Calculated properties

Zn5HgO6 [C2/m, monoclinic] by N12-SX → calculated minimum direct band gap 1.174 eV
BaSr2CaO4 [Cmmm], -2.4% biaxial strain in the (001) plane, other dimensions held by B3LYP → calculated minimum direct band gap 4.653 eV
ZrSSe [P3m1, trigonal], +1% isotropic strain within the (0001) plane by HSE06+D3(BJ) → calculated minimum direct band gap 2.057 eV
Li3InAl2Se6 [I-4, tetragonal] by DFT-PBEsol → calculated minimum direct band gap 2.314 eV
zircon-type LuPO4, -3% axial strain in the [001] direction by sX-LDA → calculated minimum direct band gap 7.941 eV [measured: unstrained LuPO4 (I41/amd): band gap = 8.3 eV]
In2GaAl2P5 [I-4m2, tetragonal] by GW (G0W0 from HSE06) → calculated minimum direct band gap 2.382 eV
Ag2PbGeS2Se2 [C2, monoclinic] by DFT (LDA) → calculated minimum direct band gap 0.731 eV
Mg2CdO3 [Pmmm, orthorhombic] by r2SCANh → calculated minimum direct band gap 3.150 eV
BaCdPt2O6 [Amm2, orthorhombic] by DD-r2SCANH → calculated minimum direct band gap 2.385 eV
TaPO5 [P4/nmm, tetragonal], P = 10 GPa by LAK → calculated minimum direct band gap 5.107 eV
In2AlN3 [P3m1], at 10 GPa by B1WC → calculated minimum direct band gap 1.584 eV
Ba3P2O2Se6 [P-3m1, trigonal], +1.5% isotropic strain within the (0001) plane by PBEsol+D3(BJ) → calculated minimum direct band gap 1.148 eV